Simulation summary

Calculations on rhombohedral MgZnTe2 [#160] (at 300 K) with r2SCAN+rVV10 yield a 50% quantile of the κL-weighted phonon frequency distribution for a 100 nm grain size of 50 1/cm and a 90% quantile of the κL-weighted phonon frequency distribution for a 100 nm grain size of 86 1/cm. With r2SCAN meta-GGA, we obtain for zircon-type yttrium arsenate [#141] (at 300 K) a 50% quantile of the κL-weighted phonon frequency distribution for a 100 nm grain size of 106 1/cm and a 90% quantile of the κL-weighted phonon frequency distribution for a 100 nm grain size of 233 1/cm. Calculations on tetragonal Ag2ScGaS4 [#82] (at 300 K) with r2SCAN meta-GGA yield a 50% quantile of the κL-weighted phonon frequency distribution for a 100 nm grain size of 35 1/cm and a 90% quantile of the κL-weighted phonon frequency distribution for a 100 nm grain size of 167 1/cm. Calculations on rhombohedral manganese(III) sulphate [#148] (at 300 K) with r2SCAN+U yield a 50% quantile of the κL-weighted phonon frequency distribution for a 100 nm grain size of 54 1/cm and a 90% quantile of the κL-weighted phonon frequency distribution for a 100 nm grain size of 209 1/cm.